Calculated properties

- CaO<sub>6</sub>RuSc (space group P-31c, trigonal): r²SCAN √⟨u_c²⟩ of O at 298 K 0.107 Å, rms thermal displacement of O atoms normal to the c axis at 298 K 0.094 Å
- Y2Se2S (space group Cmcm): r²SCAN root-mean-square displacement of yttrium atoms along a at 298 K 0.084 Å, r.m.s. amplitude of vibration of yttrium parallel to the b axis at 298 K 0.090 Å, √⟨u_c²⟩ of Y at 298 K 0.100 Å, root-mean-square displacement of selenium atoms along a at 298 K 0.082 Å, r.m.s. amplitude of vibration of selenium parallel to the b axis at 298 K 0.090 Å, √⟨u_c²⟩ of Se at 298 K 0.109 Å